Calculated properties

rev-vdW-DF2 run on O–P bond scission of PO* to O* + P* over Co(0001) finished: O-P distance in the transition state (breaking bond) = 1.96 Å, magnitude of the transition state's imaginary frequency (rigid slab) = 259 cm-1, net Bader charge on the adsorbate in the transition state = -0.75 e, zero-point correction to the forward barrier = -0.04 eV
rev-vdW-DF2 run on surface reaction PF2O_ads → PF2_ads + O_ads on single-crystal Rh(111) finished: O-P distance in the transition state (breaking bond) = 2.11 Å, magnitude of the transition state's imaginary frequency (rigid slab) = 306 cm-1, net Bader charge on the adsorbate in the transition state = -0.50 e, zero-point correction to the forward barrier = -0.05 eV